Simulation summary

Within r2SCAN, HfSnSi₂O₈ [Cm, no. 8] is found to have a harmonic mean of the directional hole effective masses of 4.180 m_0.
Y4HfZr3O14 [R-3m] was studied in PBE (remark: doubtful), where its harmonic mean of the directional hole effective masses equals 0.824 m_0.
Ba₄Hf₃ZrS₁₂ (barium hafnium zirconium sulfide) [P1̄, no. 2] was studied in rev-vdW-DF2 (remark: doubtful), where its harmonic mean of the directional hole effective masses equals 3.437 m_0.
Within PBE+D3(BJ), an isolated sheet of MoSSe [C2/m, no. 12] (layer count 2) is found to have a harmonic mean of the directional hole effective masses of 1.199 m_0.
Within PW91, SnGeSi₈C₁₀ [C222, no. 21] (remark: doubtful) is found to have a harmonic mean of the directional hole effective masses of 0.507 m_0.
MgCd₂ZnTeSe₃ [P1, no. 1] was studied in PBEsol, where its harmonic mean of the directional hole effective masses equals 0.239 m_0, its arithmetic mean of the Voigt and Reuss shear moduli equals 16.97 GPa, its polycrystalline Young's modulus (Hill) equals 45.73 GPa, its ω_max(Γ) of the simulation cell equals 281.8 cm⁻¹, its mixing energy relative to MgCd₂ZnTe₄ and MgCd₂ZnSe₄ in the I4̄ structure equals 8.601 meV atom⁻¹ and its νH equals 0.348.
Within r2SCAN, Sr3ZrSn2O9 [Cmmm] is found to have a harmonic mean of the directional hole effective masses of 1.153 m_0.
Mg₃Zn₃S₂Se₃Te [Pm, no. 6] was studied in LDA, where its harmonic mean of the directional hole effective masses equals 0.379 m_0.